When the reaction Si-H* + AlMe3 → Si-AlMe2* + CH4 (ligand exchange on a hydrogen-ended surface) on 4H-SiC(0001):H, one H atom per outermost Si (simulation box cross-sectional area: 0.98 nm2) is calculated with r2SCAN+rVV10 (remark: on the hexagonally stacked one of this polytype's two terraces; charges from the smooth valence density), the Bader charge Q$_{B}$ (reacting Si, TS) is 1.94 e, the Bader charge Q$_{B}$ (reacting H, TS) is -0.23 e, the Bader charge Q$_{B}$ (reacting Al, TS) is 2.23 e and the Bader charge Q$_{B}$ (reacting C, TS) is -0.57 e.